Computed values

| formula | symmetry | system | method | a [angstrom] | calculated density [g/cc] | average nearest-neighbor distance ⟨dNN⟩ [angstrom] | shortest K–X distance (X in the first shell) [angstrom] | maximum first-shell K–neighbour separation r_max [angstrom] | change in cell volume [%] | measured |
|---|---|---|---|---|---|---|---|---|---|---|
| KI | Fm-3m, #225 | under an applied pressure of 3 GPa | PBEsol | 6.642 | 3.763 | 3.321 | 3.321 | 3.321 | -15.11 | KI (B1, Fm-3m) at ambient pressure: density = 3.13 g/cm³; KI (Fm-3m) at ambient pressure: a = 7.065 Å (single crystal) |